Simulation summary

At the DD-PBE0 on HSE06 geometries level, a complex of an Al substitutional on Si and a Sc substitutional on Si in 4H-silicon carbide (4H polytype, charge -1, spin 1/2, on the hexagonal site of Si and the quasi-cubic site of Si, about Cs symmetry, nucleus: Si with 4 C at 1.87 to 1.89 Å, 4.5 Å from the atom with the most spin, mean of 2 alike) shows a net spin on the atom (in its Voronoi cell) of 0.009 electrons.
According to r2SCAN on HSE06 geometries, a complex of a Sr substitutional on Hf and a vacancy on the O sublattice in hafnia (Pca2₁) (charge +1, spin 1/2, on the O site with 3 Hf at a mean 2.10 Å, about C1 symmetry, nucleus: Hf with 8 O at 2.05 to 2.81 Å, 2.81 Å from the atom with the most spin) (remark: this charge is never the stable one; the electron may be partly the host's own) has a net spin on the atom (in its Voronoi cell) of -0.007 electrons.